With DFT (r2SCAN), we obtain for an O atom (bonded to 2 In and 1 Zn; to 2 In and 2 Zn without the defect; 3.29 Å from the defect) at an O vacancy (charge +2; the missing O was bonded to 2 In and 1 Ga; nearest metals Ga at 2.4 Å, In at 2.6 Å, Ga at 3.2 Å, In at 3.3 Å and Zn at 3.4 Å) in amorphous In-Ga-Zn oxide (In:Ga:Zn = 3:1:2) (remark: such values missed their lab check; a learned potential made the glass) a NQCC C_Q for ¹⁷O of 3.81 MHz and an EFG asymmetry parameter η of 0.66. Calculations on interstitial Ti in diamond-cubic Ge (Fd-3m) (net spin 2 μB at charge +2 and 3 μB at charge +1) with DD-r²SCAN (remark: such values missed their lab check) yield an emission bandwidth at 0 K for electron capture by a center of charge +2 of 0.07 eV. With transition-state theory on optB88-vdW//r²SCAN+rVV10, we obtain for the reaction Ru(EtCp)2 → C14H17Ru* + H* (by C-H scission; Ru(EtCp)2 = bis(ethylcyclopentadienyl)ruthenium) at a full inhibitor layer of CF3COOH (bound by CF3COOH → C2O2F3* + ½ H2; 6.1 per nm²), less one molecule per cell, on clean (111) facet of Cu (1.48 nm² supercell, gas pressure 10 Pa) (remark: not checked against measurements; the adsorbed precursor is ionized, so this holds only at about one per cell; with estimated vibrations) an Arrhenius activation energy at 250 °C, relative to the adsorbed state of 1.48 eV and a log10 of the rate constant from the adsorbed state in s⁻¹ at 250 °C of -0.4. With r²SCAN+rVV10, we obtain for a substrate-free cubic CeO₂ film (Fm-3m fluorite phase, (110) orientation, 4 cation layers) (clean surface) (remark: not checked against measurements) an average bond length d_avg of surface O coordinated to 3 metal atoms of 2.30 Å and a mean QTAIM charge of surface O with 3 nearest-neighbour cations of -1.16 e. Calculations on v_{Si} in zinc-blende Si₀.₅Ge₀.₅ (F4̄3m) (an ordered alloy, charge +1, spin 1/2, about C3v symmetry, nucleus: Si with 4 Ge at 2.40 Å, 4.68 Å from the atom with the most spin, mean of 3 alike) with PBEsol on HSE06 geometries (remark: sensitive to the k-mesh) yield an atomic spin population (Voronoi partitioning) of 0.002 electrons. With hybrid DFT (HSE06), we obtain for H-decorated O vacancy near the interface of amorphous Al₂O₃ on amorphous InGa₃Zn₂O₈ (2.6 Å deep in a-InGa₃Zn₂O₈, measured from interface 1) (remark: one site in one model; a metastable level; the passivant doesn't stay bonded at the defect; this method missed its lab check) a thermodynamic transition level ε(+2/+1) relative to the valence band maximum of amorphous InGa₃Zn₂O₈ of 1.75 eV. Calculations on the boron–nitrogen neutral-atom pair in isolation (energetically lowest electronic state obtained) with scalar-relativistic r²SCAN yield a highest occupied molecular orbital energy at a separation of 0.05 Å of -4.51 eV, a highest occupied molecular orbital energy at a separation of 0.07 Å of -4.41 eV, a highest occupied molecular orbital energy at a separation of 0.1 Å of -4.11 eV, a highest occupied molecular orbital energy at a separation of 0.125 Å of -3.61 eV, a highest occupied molecular orbital energy at a separation of 0.15 Å of -3.39 eV and a highest occupied molecular orbital energy at a separation of 0.2 Å of -3.37 eV. Calculations on the γ-line for a rigid shift of 1/3[21̄1̄0] on the (011̄0) plane of AlTi₂N (P6₃/mmc) (d = 0.86 Å between the atomic planes on either side of the cut) with DFT (r2SCAN) yield a modulus of the Burgers vector for this slip of 2.977 Å. With rev-vdW-DF2, we obtain for SiH₂Cl₂(a) → SiH₂Cl(a) + Cl(a) on the Ni(111) facet (remark: this method missed its lab check; it probably has a faster way to split; only an estimate, as no saddle converged; a reactant or product has no intact minimum) an apparent activation barrier, referenced to the gas-phase reactant of -0.30 eV. With RPBE on rescaled r²SCAN geometries, we obtain for a freestanding [111]-oriented nanowire, 0.98 nm in diameter, of cobalt monosilicide (P2₁3) (54 atoms per unit cell, composition Co₂₇Si₂₇, T = 300 K, transport along the wire axis) (remark: not checked against measurements; partly reconstructed from the ideal cut; the k-mesh may miscount a channel) a Sharvin conductance of 1.13 G₀, a ballistic conductance per unit cross-sectional area of 0.113 ×10¹⁵ S/m², a ballistic conductance per area normalized to the bulk value of 1.47, a ratio of electrical conductivity to that of the bulk for a common constant relaxation time of 0.712 and a percentage of ballistic conductance carried by majority-spin electrons of 47 %. With a collision-limit estimate on CCSD(T)//PBE0-D3(BJ), we obtain for the gas-phase reaction AsEt2 → AsEt + Et (remark: not checked against measurements) a log10 of the upper-bound first-order rate constant (s⁻¹) in the high-pressure limit at 200 °C of -6.4, a log10 of the upper-bound first-order rate constant (s⁻¹) in the high-pressure limit at 300 °C of -1.8 and a log10 of the upper-bound first-order rate constant (s⁻¹) in the high-pressure limit at 400 °C of 1.4. Calculations on an added Mg atom in a-Ta₄N₅ (initial guess: largest voids, structure relaxed, mean across sites) with DFT (r2SCAN) (remark: not checked against measurements; a learned potential made the glass; the glass settled further at some sites) yield a heat of solution relative to bulk Mg of -0.31 eV. With DFT (r2SCAN), we obtain for an interlayer of chlorine (3.3 atoms/nm²) sandwiched between Si-terminated (111) surfaces of fluorite-structure CoSi₂ (bottom-to-top order, close-packed directions parallel, both leads aligned) (remark: an idealized interface; a lower structure may exist) an areal Bader charge density of the Cl of -1.9 e/nm². With transition-state theory on r²SCAN+rVV10 (no better than guessing on published processes), we obtain for the initial uptake of B2H6 with no inhibitor on bare Si(100), with buckled dimers (p(2×2)) versus amorphous Si2N2O with 1.7 NH2, 3.4 OH and 3.4 NH per nm² (precursor pressure of 10 Pa) (remark: this method missed its lab check on sticking probabilities; first steps on ideal surfaces, not a film's selectivity; one patch of a glass that a learned potential made; the slab has a lower form; this approach missed its lab check on selectivity; uptake on Si2N2O may be too low; uptake on bare Si may be too low) a log10 of the ratio of the uptake rate on bare Si to that on Si₂N₂O at 400 °C of 5.4. Calculations on cation-substituted wurtzite AlN with 12.5 Mg and 12.5 Zr atoms per 100 cation sites and the dopants filling neighboring c-plane layers one at a time (fully relaxed Al₃₆Mg₆Zr₆N₄₈ supercell) with DFT (LDA) yield a longitudinal acoustic velocity along c (open circuit) of 9.45 km/s. With HSE06 on r²SCAN geometries, we obtain for an O atom (neighbours In at 2.11 Å (which has 6 O), In at 2.23 Å (5 O), In at 2.26 Å (6 O), In at 2.48 Å (6 O); 2.39 Å from the defect) at interstitial H (charge 0; as H on metal; nearest metals In at 2.2 Å, In at 2.6 Å, Ga at 2.6 Å, In at 2.7 Å and In at 3.0 Å) in amorphous In-Ga-Zn oxide (In:Ga:Zn = 4:1:1) (remark: a learned potential made the glass; the structure isn't a minimum in HSE06; this form is never the stable one in HSE06) an integrated s spin density within the atom's PAW sphere of 0.004 electrons and a p-electron spin moment of the atom within its PAW sphere of 0.128 electrons. With transition-state theory on CCSD(T)//PBE0-D3(BJ), we obtain for the gas-phase reaction MgCp2 + H2O → MgCp(OH) + CpH (remark: not checked against measurements; the saddle lies below the separated products; the barrier from the reactants' complex may be much higher) a log10 of the pseudo-first-order rate constant in s⁻¹ at 100 Pa of co-reactant and 200 °C of 0.1, a log10 of the pseudo-first-order rate constant in s⁻¹ at 100 Pa of co-reactant and 300 °C of 0.7 and a log10 of the pseudo-first-order rate constant in s⁻¹ at 100 Pa of co-reactant and 400 °C of 1.1. With HSE06 on r²SCAN geometries, we obtain for an O atom (bonded to 2 In and 2 Zn; 2.11 Å from the defect) at an O vacancy holding two H (charge +2; as one H on metal and a hydroxyl; the missing O was bonded to 3 In and 1 Zn; nearest metals Zn at 2.1 Å, In at 2.1 Å, In at 2.2 Å, In at 2.7 Å and Zn at 2.8 Å) in amorphous InZnO_x (In/Zn = 1/3) (remark: such values missed their lab check; a learned potential made the glass) a NQCC C_Q for ¹⁷O of 2.60 MHz. With DFT (r2SCAN), we obtain for an O atom (bonded to 2 In and 1 Zn; 2.73 Å from the defect) at interstitial H (charge -1; as H on metal; nearest metals Zn at 1.6 Å, Zn at 2.6 Å, Ga at 2.7 Å, Zn at 3.1 Å and In at 3.1 Å) in low-density amorphous structure of InGaZnO₄ at 5.24 grams per cubic centimetre (remark: such values missed their lab check; a learned potential made the glass; usually not the lowest form at this charge) a NQCC C_Q for ¹⁷O of 5.61 MHz and an EFG asymmetry parameter η of 0.88. With ωB97M-V/SMD//B3LYP-D4, we obtain for the aqueous cleavage of the Si-N bond of Si(NH2)2F-NHSiH3 (a cluster model of silicon nitride) by H2O2 (keeping its O-O bond) (3 additional explicit H₂O, etchant at 1 mol L⁻¹, associative reaction path) (remark: this method missed its lab check; in ωB97M-V/SMD it lies below a neighboring minimum, so is no barrier from that side) a ΔG(TS3, 2 H transfers) vs. separated reactants at 25 °C of 45.8 kJ mol⁻¹, a fourth transition-state free energy with respect to infinitely separated reactants (hydrogen transfer, 25 °C) of -9.8 kJ mol⁻¹ and a Gibbs energy of the sixth transition state relative to the separated reactants (H transfer, 25 °C) of -11.0 kJ/mol. Calculations on N on O's site next to interstitial Ga in β-Ga2O3 (C2/m) (charge +2, on the Ga site with 4 O at 1.84 to 1.87 Å and the O site with 3 Ga at 1.84 to 1.94 Å, atom: Ga with 1 N at 1.81 Å, 3 O at 1.85 to 1.90 Å and 1 Ga at 2.53 Å, part of the defect) with r²SCAN ΔSCF (remark: such values missed their lab check, which had only other elements) yield a Ga 2p binding energy minus its site-averaged value in the defect-free lattice of 0.93 eV, an initial-state contribution to the Ga 2p core-level shift relative to the average over Ga sites in the perfect crystal of 1.26 eV and a final-state term of the Ga 2p CLS (referenced to the mean of all Ga sites in the defect-free bulk) of -0.33 eV. Calculations on a Zn atom (bonded to 4 O; to 3 O without the defect; 3.42 Å from the defect) at an O vacancy (charge +2; the missing O was bonded to 1 Ga and 3 Zn; nearest metals Ga at 2.1 Å, Zn at 2.4 Å, Zn at 2.4 Å, Zn at 2.6 Å and Zn at 2.9 Å) in amorphous oxide with a metal composition of In:Ga:Zn = 1:3:6 with LAK on r²SCAN geometries (remark: such values missed their lab check; a learned potential made the glass; includes a lasting rearrangement of the glass) yield a ⁶⁷Zn NQCC (C_Q) of 34.0 MHz. With hybrid DFT (HSE06), we obtain for the Oᵢ–Hᵢ center in baddeleyite (zirconia) (charge 0, spin 1/2, about C1 symmetry, nucleus: Zr with 8 O at 2.10 to 2.40 Å, 2.21 Å from the atom with the most spin) (remark: this charge is never the stable one) an atomic spin population (Voronoi partitioning) of -0.010 electrons, a PAW-sphere s spin population of the atom of -0.002 electrons, an atomic p spin population ρp (PAW sphere) of -0.001 electrons and a d contribution to the site's PAW-sphere spin magnetisation of -0.006 electrons. With ωB97X-D3(BJ), we obtain for gaseous WH2⁻ (sextet, anion of: tungsten dihydride) a net atomic charge of tungsten in the Hirshfeld scheme of -0.43 e, a Hirshfeld atomic charge of each H of -0.28 e, a Hirshfeld spin population on the W atom of 4.86 and a Hirshfeld Nα − Nβ for each H atom of 0.07. Calculations on an O atom (bonded to 1 Ga and 3 Zn; 3.03 Å from the defect) at interstitial H (charge +1; as a hydroxyl; nearest metals Zn at 2.4 Å, Ga at 2.5 Å, Zn at 2.7 Å, Zn at 2.7 Å and Zn at 2.7 Å) in amorphous In-Ga-Zn oxide (In:Ga:Zn = 1:1:4) with DFT (r2SCAN) (remark: such values missed their lab check; a learned potential made the glass; includes a lasting rearrangement of the glass) yield a NQCC C_Q for ¹⁷O of -2.46 MHz and an EFG asymmetry parameter η of 0.66. Calculations on interstitial O near the interface of amorphous Al2O3 on bixbyite In2O3(001) (1.9 Å into the amorphous Al2O3 from interface 2, bonded to 2 Al + 1 In at charge +2, bonded to 4 Al at charge -2) with DFT (r2SCAN) (remark: one site in one model; a metastable level in HSE06; the glass itself may hold the carrier; the defect moves or rebonds away from this site; its depth differs with its charge; the same calculation in HSE06 missed its lab check) yield a thermodynamic charge transition level ε(0/-1) above the valence-band maximum of bixbyite In₂O₃ of 1.55 eV. With ωB97M-V//r²SCAN+rVV10, we obtain for the reaction O-H* + Si(nPr)(OMe)3 → O-Si(nPr)(OMe)2* + MeOH (Si(nPr)(OMe)3 = trimethoxy(propyl)silane) on a-SiO₂ slab with 4.1 surface OH per nm² (cell footprint 1.45 nm²) (remark: not checked against measurements; one patch of a glass that a learned potential made; the slab has a lower form) a reaction energy before product desorption, relative to the separated reactants of -1.31 eV, a ΔEr for non-interacting reactants going to non-interacting products of -0.91 eV and an energy of desorption of the volatile product of 0.39 eV. Calculations on an ordered monolayer of the alkene C8H8 (Si-H* + R-CH=CH2 → Si-CH2CH2R*, R = phenyl) on Si(111) surface whose outermost atoms are each bonded to one terminal H (areal density 3.91 nm⁻², 2-molecule supercell) with rev-vdW-DF2 yield an average number of bonds to the surface of 1 per molecule and a mean bonding distance between carbon in the molecule and silicon in the surface of 1.92 Å. Calculations on the gas-phase dissociative electron attachment e⁻ + WF5(OEt) → WF4(OEt)⁻ + F with r²SCAN-D4//ωB97X-D3(BJ) (remark: not checked against measurements) yield a thermodynamic threshold energy at 0 K of 3.96 eV. With rev-vdW-DF2, we obtain for the reaction Ru(chd)* → Ru* + chd* on Ru(10-15) (chd: 1,3-cyclohexadiene) a Ru-C bond length in the transition state (breaking bond) of 3.47 Å, an absolute value of the transition-state imaginary frequency, frozen slab of 102 1/cm, a net Bader charge of the adsorbate at the transition state of -0.36 e and a change in forward activation energy on including zero-point energy of 0.01 eV. With ωB97X-D3(BJ), we obtain for gaseous MoCp2(OH)2⁺ (doublet, cation of: bis(cyclopentadienyl)dihydroxomolybdenum) a shortest central atom–ligand distance d(Mo–C) of 2.313 Å, a longest center-to-ligand Mo–C distance of 2.384 Å, a Mo(center)–O(ligand) distance of 1.953 Å, a θ(Cp-Mo-Cp) of 134 degrees, a minimum angle between the Mo–Cp and Mo–O axes of 104 degrees and a largest Cg–Mo–O angle (Cg = Cp ring centroid) of 109 degrees. Calculations on a Mo atom (in Cl2MoO2; bonded to 2 Cl and 2 O, and to 3 Al of the surface) of reacted MoO2Cl2 (split into ClMo (on Al), 2 × O (on Al) and Cl (on Al)) on uncovered (111) face of aluminum (coverage = 0.91/nm2) with r²SCAN on r²SCAN+rVV10 geometries (remark: other products may be lower) yield a Bader charge on Mo in the ground state of -0.30 e, a QTAIM charge of Mo in the presence of the core hole, including the hole's charge of -0.51 e and a Bader electrons gained by the adsorbate upon core-hole creation (overestimates the charge transfer) of 1.11.